According to PBEsol on rescaled r²SCAN geometries, Cl bound to the N vacancy in Ti2AlN in P6_3/mmc (Cl coordinated by 6 Ti) (remark: not checked against measurements) has a binding energy of interstitial Cl to the vacancy (positive if they attract, without zero-point energy) of 2.54 eV and a binding energy of interstitial Cl to the vacancy (positive if they attract, with zero-point energy from r2SCAN) of 2.52 eV.